Calculations on the HCl* + O* → OH* + Cl* step on the Si-terminated (111) facet of CoSi<sub>2</sub> with harmonic transition-state theory on optB88-vdW//rev-vdW-DF2 (remark: the same calculation in rev-vdW-DF2 missed its lab check on barriers) yield a log₁₀(k<sub>1</sub>/s⁻¹), forward step, per site with θ = 1 for each adsorbed reactant, T = 200 °C of 12.6, a log₁₀(k<sub>1</sub>/s⁻¹), forward step, per site with θ = 1 for each adsorbed reactant, T = 300 °C of 12.7, a log₁₀(k<sub>1</sub>/s⁻¹), forward step, per site with θ = 1 for each adsorbed reactant, T = 400 °C of 12.8 and a log10 of the reverse rate constant in s⁻¹ at 300 °C, per site at unit coverages of 3.2.
With r2SCAN ΔSCF on r2SCAN+rVV10 geometries, we obtain for a Cl atom (bonded to 2 Al and 2 Ru of the surface) of reacted PCl3 (split into P (on Al and Ru) and 3 × Cl (on Al and Ru)) on clean RuAl(110) slab (coverage 1.00 per nm²) (remark: its lab check passed, but had no case like this; other products may be lower) a binding energy of the Cl 2p3/2 photoemission line (zero at the Fermi level, calibrated using one measured line) of 198.95 eV.
Calculations on an antiparallel bilayer of GaSe in AbbA CbbC stacking (sites lettered from the bottom, anions in capitals) with rev-vdW-DF2 (remark: not checked against measurements) yield a vacuum-aligned VBM (upper-side vacuum) of -5.655 eV and a conduction band minimum relative to the top vacuum level of -4.301 eV.
With transition-state theory on r2SCAN+rVV10, we obtain for one Cu adatom on Cu(100) with substitutional Pt at x = 0.25 in the first atomic layer (remark: not checked against measurements; the added element's arrangement is assumed) a Γ<sub>hop</sub> per path in the easiest direction at 25 °C of 210 s⁻¹, a Γ<sub>hop</sub> per path in the easiest direction at 100 °C of 24000 s⁻¹, a Γ<sub>hop</sub> per path in the easiest direction at 250 °C of 5.2e+06 s⁻¹ and a Γ<sub>hop</sub> per path in the easiest direction at 400 °C of 1e+08 s⁻¹.
With LAK ΔSCF on r2SCAN geometries, we obtain for an O atom (neighbours Ga at 1.83 Å (which has 4 O), Ga at 1.85 Å (4 O), Ga at 2.10 Å (5 O); 3.38 Å from the defect) at an O vacancy holding one H (charge +1; as H on metal; the missing O was bonded to 3 Ga; nearest metals Ga at 1.8 Å, Ga at 1.9 Å, Ga at 2.4 Å, Ga at 3.3 Å and Ga at 3.6 Å) in amorphous Ga2O3 (remark: not checked against measurements; a learned potential made the glass; without the cell's charged background, about 0.2 eV higher per unit of positive charge) an O 1s core-level binding energy shift relative to the O average in the defect-free film of 0.26 eV.
With ωB97M-V//PBE0-D3(BJ), we obtain for the gas-phase reaction InMe2(vinyl) → InHMe2 + C2H2 (remark: not checked against measurements) a reaction enthalpy change, ΔH<sub>rxn</sub> (298 K) of 157.4 kJ/mol, a G(products) − G(reactants) at 298 K and 1 bar of 118 kJ/mol, a G(products) − G(reactants) at 500 K and 1 bar of 89 kJ/mol and a G(products) − G(reactants) at 700 K and 1 bar of 59 kJ/mol.
Calculations on the etch step (*O)SiF3 + NH3(g) → *OH + SiF3(NH2)(g) (NH3 breaking the last Si-O back bond; once the site has reacted with 1 HF) on hydroxylated (0001) surface of α-quartz SiO<sub>2</sub> with 9.7 geminal Si-OH groups per nm² (1.44 nm² cell) with HSE06-D3(BJ)//r2SCAN+rVV10 with a CCSD(T) cluster correction (remark: r2SCAN+rVV10 missed its lab check on barriers; a higher saddle may lie on the way) yield a barrier height ΔE‡ above the adsorbed pre-reaction complex of 1.48 eV, a TS energy relative to isolated reactants of 0.72 eV and an activation energy E<sub>a</sub> of the reverse reaction from an intermediate of 0.58 eV.
Calculations on one impact of a neutral 6.8 eV Xe atom on bare Pt(111) slab (incident at 30° from the normal, on a line that passes 0.85 Å from Pt at the top and 1.93 Å from Pt at the top, slab at 0 K) with r2SCAN molecular dynamics (remark: one trajectory, not a mean) yield a kinetic energy of all atoms neither sputtered nor reflected at the end of the run (377 fs) of 2.26 eV, a net potential energy gained by the end of the 377 fs simulation of 1.27 eV and a total energy absorbed by the damping that represents the bulk at the final time of 377 fs of 0.78 eV.
With DFT-r2SCAN, we obtain for an O atom (bonded to 4 Ga; to 3 Ga without the defect; 2.64 Å from the defect) at an O vacancy holding one H (charge -1; as H on metal; the missing O was bonded to 3 Ga; nearest metals Ga at 1.5 Å, Ga at 1.6 Å, Ga at 2.1 Å, Ga at 2.7 Å and Ga at 3.4 Å) in amorphous In-Ga-Zn-O (In:Ga:Zn = 1:4:1) (remark: not checked against measurements; a learned potential made the glass; metals trap two of the electrons, and in HSE06 such forms are almost never as stable as charge +1; without the cell's charged background, about 0.2 eV higher per unit of positive charge; with the core hole its sign may differ) an initial-state chemical shift of the O 1s binding energy from its mean in the defect-free film of 0.53 eV and an initial-state contribution to the O 1s binding energy shift, referenced to the same atom with no defect present of 0.33 eV.
Calculations on the reaction [C4H9S]* + MoO2Cl2 → Cl* + [C4H9S]MoO2Cl at a full inhibitor layer of butanethiol (bound by BuSH + OH* → C4H9S* + H2O; 2.7 per nm²), less one molecule per cell, on OH-terminated amorphous TiO<sub>2</sub> (4.1 OH nm⁻²) (1.46 nm² cell) with optB88-vdW//r2SCAN+rVV10 (remark: not checked against measurements; one patch of a glass that a learned potential made) yield a reaction energy between isolated reactants and isolated products of 0.08 eV.
With DFT-PBEsol, we obtain for the Mo (bcc) grain boundary (Σ3, twist, (110) plane) with Ru solute (one solute atom per 0.84 nm²) (remark: the same calculation in r2SCAN missed its lab check) a solute binding energy at the most stable site relative to a substitutional site in bulk Mo, negative if bound of -0.40 eV.
Calculations on O on N's site in Si2N2O [Cmc21] (charge -2, spin 1/2, about C1 symmetry, nucleus: O with 2 Si at 1.60 to 1.66 Å, 1.66 Å from the atom with the most spin) with DD-PBE0 on HSE06 geometries (remark: this charge is never the stable one) yield an isotropic hyperfine parameter a for ¹⁷O of -28.8 MHz, an anisotropic ¹⁷O hyperfine coupling constant b (A∥ = a + 2b) of -4.19 MHz, a nuclear quadrupole coupling constant of ¹⁷O of -4.99 MHz and a spin density integrated over the atom's Voronoi cell of 0.033 electrons.
Calculations on single Al atom on suspended 1H-MoS<sub>2</sub> monolayer with a nearest opposite-face pair of S vacancies at 2% biaxial tension (where it lands, in a periodic sheet of 79 atoms) with r2SCAN+rVV10 yield a HOMO level, with the atom-side vacuum level as zero of -5.48 eV and a lowest unoccupied molecular orbital (LUMO) energy with respect to the vacuum on the atom's side of the sheet of -4.86 eV.
Calculations on a C atom (bonded to H, N and C; one of 2 alike) of intact adsorbed pyridine on a-Si<sub>3</sub>N<sub>4</sub> with 4.3 NH<sub>2</sub>/nm² and 4.3 NH/nm² (coverage 0.86 per nm²) with PBEsol ΔSCF on r2SCAN+rVV10 geometries (remark: not checked against measurements; one small patch, and a learned potential made the glass; the surface is metastable, as it has a lower form; less sure, as electrons probably drifted into a level that the hole pulls down) yield a core-level C 1s binding-energy shift (relative to C bonded to H, N and C in gaseous pyridine) of -1.25 eV.
With r2SCAN+rVV10//rev-vdW-DF2, we obtain for MoF<sub>3</sub> on the Mo/Si-terminated (110) surface of tetragonal MoSi<sub>2</sub> (remark: the same calculation in rev-vdW-DF2 missed its lab check) an adsorption energy (negative values indicate binding) of -4.10 eV and a formation energy referenced to solid Mo and gas-phase HF and H<sub>2</sub> of -2.97 eV.
Calculations on Ga on Si's site next to interstitial Fe in diamond cubic Si [Fd-3m] (charge 0, spin 3/2, about C3v symmetry, nucleus: Si with 4 Si at 2.35 to 2.36 Å, 4.58 Å from the atom with the most spin, mean of 3 alike) with DFT-HSE06 yield a spin density integrated over the atom's Voronoi cell of 0.005 electrons, a s-projected spin magnetization within the atom's PAW sphere of 0.001 electrons and a local p-channel spin population (PAW-sphere projection) of 0.003 electrons.
Calculations on the loss of one H atom from adsorbed C<sub>2</sub>H<sub>6</sub> to the Al/Ir-terminated IrAl(110) surface, leaving C<sub>2</sub>H<sub>5</sub>* and H* with harmonic transition-state theory on r2SCAN+rVV10//rev-vdW-DF2 (remark: the same calculation in rev-vdW-DF2 missed its lab check on barriers) yield a log10 of the rate constant of the forward reaction in s⁻¹ at 200 °C of 7.0, a log10 of the rate constant of the forward reaction in s⁻¹ at 300 °C of 7.7, a log10 of the rate constant of the forward reaction in s⁻¹ at 400 °C of 8.2, a log10 of the reverse rate constant in s⁻¹ at 300 °C, per site at unit coverages of 6.6 and a log10 of the reactive sticking probability at 300 °C of -4.0.
Calculations on an isolated neutral S–Mo atom pair (lowest electronic state found, relative to the separate atoms) with scalar-relativistic PBE0 (remark: not checked against measurements) yield an E<sub>int</sub> at R = 0.2 Å of 12030.0 eV, an E<sub>int</sub> at R = 0.25 Å of 7362.8 eV, an E<sub>int</sub> at R = 0.3 Å of 4832.4 eV, an E<sub>int</sub> at R = 0.35 Å of 3364.8 eV, an E<sub>int</sub> at R = 0.4 Å of 2396.6 eV and an E<sub>int</sub> at R = 0.45 Å of 1706.6 eV.
With r2SCAN ΔSCF on r2SCAN+rVV10 geometries, we obtain for a Hf atom (bonded to 4 N, and to O of the surface) of intact adsorbed Hf(NMe2)4 on amorphous InGaZnO4 with 6.9 OH per nm² (coverage 0.86 per nm²) (remark: its lab check passed, but had no case like this; one small patch, and a learned potential made the glass; the surface is metastable, as it has a lower form; its calibration, in a metal, may not carry over; less sure for a transition metal in a compound) a Hf 4f7/2 core-electron binding energy (CEBE) from the adsorbate-free substrate's vacuum level on a scale anchored to one measured line of 20.23 eV.
With optB88-vdW//rev-vdW-DF2, we obtain for IrO(CH<sub>2</sub>CHCHCH<sub>2</sub>) adsorbed on the Ir(211) surface (remark: the same calculation in rev-vdW-DF2 missed its lab check) a formation energy taking Ir(s), CH<sub>4</sub>(g), H<sub>2</sub>O(g) and H<sub>2</sub>(g) as the reference states of 2.37 eV.
Calculations on heavily doped GaAs (F-43m) with 1.56% substitution of As by O ([O] = 3.4×10²⁰ cm⁻³) (periodic array of neutral dopants, at the undoped r2SCAN lattice) with DFT-r2SCAN (remark: not checked against measurements) yield a theoretical E<sub>g</sub>(strained) − E<sub>g</sub>(unstrained) for the dopant-induced lattice strain alone of 0.055 eV.
Calculations on Mn on Ga's site at the I1 stacking fault on (0001) in GaN [P6<sub>3</sub>mc] (charge -1) with DFT-r2SCAN yield a manganese Bader net charge at the nearest site to the fault plane of 1.31 e, a nearest-neighbor distance of Mn on the site nearest the fault plane of 2.062 angstrom, a Bader charge on Mn in the bulk-like region far from the fault of 1.31 e and a shortest interatomic distance to Mn at a site far from the fault of 2.063 angstrom.
With r2SCAN-D4//ωB97X-D3(BJ), we obtain for the gas-phase dissociative electron attachment e⁻ + IrO(OH) → IrO + OH⁻ (remark: not checked against measurements; a ground state's spin is unsure) a thermodynamic threshold (T = 0 K) of 3.04 eV.
Calculations on gaseous P(SH)3 (name: tris(sulfanyl)phosphine) with binary-encounter-Bethe (BEB) theory on Hartree-Fock orbitals with an ωB97M-V threshold (remark: not checked against measurements) yield a total electron impact ionisation cross-section at 70 eV of 15.1 Å², a total electron impact ionisation cross-section at 100 eV of 14.1 Å², a total electron impact ionisation cross-section at 200 eV of 10.5 Å², a total electron impact ionisation cross-section at 500 eV of 5.84 Å² and a total electron impact ionisation cross-section at 1000 eV of 3.46 Å².
Calculations on the reaction SiCl* → Cl* + Si* on Si-terminated C49-TiSi2(021) (axes a < c < b) with r2SCAN+rVV10//rev-vdW-DF2 (remark: the same calculation in rev-vdW-DF2 missed its lab check) yield an activation energy from the adsorbed reactant of 0.82 eV.
With r2SCAN+rVV10//rev-vdW-DF2, we obtain for solid Bi(C7H14NS2)3 (C7H14NS2 has SMILES CCCCN(CC)C(=S)[S-]) (molecular crystal, space group P-1, 2 formula units per primitive cell) (remark: the same calculation in rev-vdW-DF2 missed its lab check on differences between like compounds) a static sublimation energy without vibrational contributions of 261.2 kJ/mol and an enthalpy of sublimation at 298 K, estimated as the static sublimation energy minus 2RT of 256.3 kJ/mol.
Calculations on the Σ5 (001) twist grain boundary in fcc Rh with DFT-r2SCAN (remark: not checked against measurements) yield a work of separation per unit area of 4.09 J m-2.
With r2SCAN+rVV10, we obtain for polar orthorhombic (Pca21) ZrO2 ((111) film at -3% biaxial strain, uniform polarization reversal with the polar and spacer layers swapping roles) (remark: not checked against measurements) a ½ΔP on switching, c-axis component of 60.1 μC/cm2 and a P<sub>s</sub> (⊥ film plane) of 36.3 μC/cm2.
Calculations on Mg and Zr co-doped wurtzite Al<sub>0.75</sub>Sc<sub>0.25</sub>N (8.33% and 8.33% of cation sites, respectively) (stress-free, one quasi-random Al28Sc12Zr4Mg4N48 cell, single domain) with r2SCAN+rVV10 (remark: this method missed its lab check) yield a piezo coefficient d33 of 29.6 pm/V, a piezo coefficient d31 of -10.6 pm/V, a piezo coefficient d15 of -2.6 pm/V and a d33,f piezo coefficient of a clamped thin film (c-axis direction) of 14.59 pm/V.
With ωB97M-V//ωB97X-D3(BJ), we obtain for gaseous WOBr2 (name: dibromooxotungsten) (remark: a ground state's spin is unsure) a cation relaxation energy (E<sub>relaxed</sub> − E<sub>neutral</sub> geometry) of -0.25 eV and an energy change on structural relaxation of the anion after vertical electron attachment of -0.05 eV.
With DD-r2SCAN, we obtain for a Li interstitial defect (Li<sub>i</sub>) in monoclinic HfO<sub>2</sub> (net spin 1 μB at charge 0 and 0 μB at charge -1) (remark: one charge is never the lowest (negative U); the host also self-traps holes; such values missed their lab check) a full width at half maximum of the emission band at 0 K for hole capture at charge -1 of 0.49 eV.
Calculations on Ce on a lattice site (Ce<sub>C</sub>) in C [Fd-3m] (with the pure elements as reservoirs) with DFT-HSE06 (remark: not converged with the cell's size; a hybrid suits this metal reservoir poorly; not checked against measurements) yield a formation energy for E<sub>F</sub> in the middle of the band gap of 16.91 eV, a preferred defect charge q with the electron chemical potential at mid-gap of 0.00 e, a formation energy E<sub>f</sub> of the defect with charge +2 for a Fermi level at the top of the valence band of 14.90 eV, a formation energy E<sub>f</sub> of the defect with charge +1 for a Fermi level at the top of the valence band of 15.57 eV, a formation energy E<sub>f</sub> of the defect with charge 0 for a Fermi level at the top of the valence band of 16.91 eV and a formation energy E<sub>f</sub> of the defect with charge -1 for a Fermi level at the top of the valence band of 21.65 eV.